{"formula": "ZrTiSe4", "case": "sheet, +2% biaxial strain in its plane", "xc": "HSEsol", "valence band maximum below the vacuum level [eV]": 5.77}
{"formula": "GeS", "case": "two-dimensional (2D) nanosheet", "xc": "PBE", "valence band maximum below the vacuum level [eV]": 5.08}
{"formula": "MnBr2", "case": "two-dimensional (2D) nanosheet", "xc": "LDA", "remark": "not the ground state", "valence band maximum below the vacuum level [eV]": 5.63}
{"formula": "WMoO6", "case": "two-dimensional (2D) nanosheet, uniaxial ε = -1.2% along the shortest lattice translation", "xc": "PBEsol", "remark": "doubtful", "valence band maximum below the vacuum level [eV]": 8.18}
{"formula": "Ge2Sb2S5", "case": "sheet", "xc": "r²SCAN", "valence band maximum below the vacuum level [eV]": 5.65}
{"formula": "SbVC2", "case": "sheet, +1.2% biaxial strain in its plane", "xc": "r²SCAN", "remark": "doubtful", "valence band maximum below the vacuum level [eV]": 5.93}
{"formula": "TiS2", "case": "two-dimensional (2D) nanosheet, same cell size and shape as TiSe2", "xc": "LDA", "valence band maximum below the vacuum level [eV]": 6.15}
{"formula": "BiSbSTe2", "case": "sheet, -1% biaxial strain in its plane", "xc": "PBE", "valence band maximum below the vacuum level [eV]": 5.12}
{"formula": "InGaS2", "case": "two-dimensional (2D) nanosheet", "xc": "PBEsol", "remark": "doubtful", "valence band maximum below the vacuum level [eV]": 6.20}
{"formula": "SnGeSe2", "case": "two-dimensional (2D) nanosheet, biaxially strained in plane by +2%", "xc": "revTPSS", "remark": "doubtful", "valence band maximum below the vacuum level [eV]": 4.81}
{"formula": "ScGeSbTe4", "case": "two-dimensional (2D) nanosheet", "xc": "LDA", "remark": "doubtful", "valence band maximum below the vacuum level [eV]": 5.00}
{"formula": "GeSe", "case": "two-dimensional (2D) nanosheet", "xc": "PBE", "valence band maximum below the vacuum level [eV]": 4.54}
{"formula": "BN", "case": "sheet, +1% biaxial strain in its plane", "xc": "r²SCAN", "valence band maximum below the vacuum level [eV]": 6.07}
{"formula": "PbO", "case": "two-dimensional (2D) nanosheet, biaxially strained in plane by -2%", "xc": "PBE", "valence band maximum below the vacuum level [eV]": 4.64}
{"formula": "CdCl2", "case": "two-dimensional (2D) nanosheet", "xc": "LDA", "valence band maximum below the vacuum level [eV]": 7.98}
{"formula": "SnS2", "case": "two-dimensional (2D) nanosheet", "xc": "PBEsol", "valence band maximum below the vacuum level [eV]": 6.73}
{"formula": "GeSb2STe3", "case": "two-dimensional (2D) nanosheet, uniaxial ε = +1.6% along the shortest lattice translation", "xc": "rVV10", "remark": "doubtful", "valence band maximum below the vacuum level [eV]": 4.57}
{"formula": "InS", "case": "two-dimensional (2D) nanosheet", "xc": "r²SCAN", "valence band maximum below the vacuum level [eV]": 6.68}
{"formula": "HfSe2", "case": "sheet", "xc": "HSE06", "valence band maximum below the vacuum level [eV]": 5.96}
{"formula": "CdI2", "case": "two-dimensional (2D) nanosheet, biaxially strained in plane by +1.6%", "xc": "PBE+D3", "valence band maximum below the vacuum level [eV]": 6.42}
{"formula": "GaTe", "case": "two-dimensional (2D) nanosheet", "xc": "PBEsol", "valence band maximum below the vacuum level [eV]": 5.35}
{"formula": "PbTiO3", "case": "two-dimensional (2D) nanosheet", "xc": "PBEsol+U", "remark": "doubtful", "valence band maximum below the vacuum level [eV]": 4.84}
{"formula": "Pt3TeSSe4", "case": "two-dimensional (2D) nanosheet, uniaxial ε = +1.6% along the shortest lattice translation", "xc": "PBE", "remark": "doubtful", "valence band maximum below the vacuum level [eV]": 5.82}
{"formula": "MoWS4", "case": "sheet", "xc": "r²SCAN", "valence band maximum below the vacuum level [eV]": 6.01}
{"formula": "Ga2SeS", "case": "two-dimensional (2D) nanosheet", "xc": "WC", "remark": "doubtful", "valence band maximum below the vacuum level [eV]": 5.96}
{"formula": "W2MoS3Se3", "case": "two-dimensional (2D) nanosheet, +3.6% in-plane uniaxial strain perpendicular to the shortest lattice vector", "xc": "PBEsol", "remark": "doubtful", "valence band maximum below the vacuum level [eV]": 5.42}
{"formula": "SnPt2TeS2Se3", "case": "two-dimensional (2D) nanosheet", "xc": "PBE", "remark": "doubtful", "valence band maximum below the vacuum level [eV]": 5.76}
{"formula": "BiSbSeTe2", "case": "two-dimensional (2D) nanosheet", "xc": "PBE", "remark": "doubtful", "valence band maximum below the vacuum level [eV]": 5.27}
{"formula": "InSe", "case": "two-dimensional (2D) nanosheet, biaxially strained in plane by +1.2%", "xc": "HSE06", "valence band maximum below the vacuum level [eV]": 6.39}
{"formula": "BiSbTe3", "case": "two-dimensional (2D) nanosheet", "xc": "LDA", "valence band maximum below the vacuum level [eV]": 5.30}
{"formula": "InSbSeTe2", "case": "two-dimensional (2D) nanosheet, same cell size and shape as BiSbSeTe2", "xc": "PBE", "remark": "doubtful", "valence band maximum below the vacuum level [eV]": 5.06}
{"formula": "BiSb3SeTe5", "case": "two-dimensional (2D) nanosheet", "xc": "HSEsol", "remark": "doubtful", "valence band maximum below the vacuum level [eV]": 5.36}